DFT results

| Crystal | Space group | Functional | Remark | Bulk over shear modulus | Longitudinal sound speed [km/s] | Transverse sound speed [km/s] | Mean sound speed [km/s] | Debye temperature [K] | Minimum lattice thermal conductivity [W/(m K)] |
|---|---|---|---|---|---|---|---|---|---|
| intermetallic Zr3Rh2PtAl3 | P-62m | r2SCAN meta-GGA | metallic, and in good metals electrons carry most of the heat | 2.87 | 5.43 | 2.65 | 2.98 | 342 | 0.89 |
| samarium rhenium carbide Sm2ReC2 | Pnma | r2SCAN meta-GGA | metallic, and in good metals electrons carry most of the heat | 1.77 | 4.70 | 2.67 | 2.97 | 340 | 0.83 |